DFT results

Si40C44H60 model of a-SiC:H at 42 at% H, reaction Si-CH3 + HBr → Si-Br + CH4 of one molecule with one Si-CH3 bond, at one 1.89 Å bond picked as typical, with the attacked Si bonded to 3 C and 1 Si, and the leaving C to 3 H and 1 Si at angles of 107°, 107° and 119° to the bond, with the molecule beside it, before it reacts | r2SCAN+rVV10 (remark: the glass is a bond-switching model) | r(Si_attacked–C_leaving) 1.89 Å | Si–Br_mol distance at the attacked Si 6.91 Å | interatomic distance between the reacting molecule's Br and the migrating H 1.45 Å | separation between the departing carbon and the hydrogen being transferred 5.65 Å
amorphous SiBCN network in which 8% of the atoms are hydrogen (simulation cell Si28B24N54C8H10), reaction Si-C + CH3OH → Si-OCH3 + H-C of one molecule with one Si-C bond, once the molecule has reacted with one 1.9 Å bond taken as typical, where the attacked silicon was bonded to 2 N and 2 C and the departing carbon to 2 B and 2 Si, making angles of 95°, 115° and 130° with the bond | r2SCAN+rVV10 (remark: the glass is a bond-switching model; other bonds change too; the attacked bond doesn't fully break) | r(Si_attacked–C_leaving) 2.09 Å | Si–O_mol distance at the attacked Si 1.98 Å | interatomic distance between the reacting molecule's O and the migrating H 2.68 Å | separation between the departing carbon and the hydrogen being transferred 1.14 Å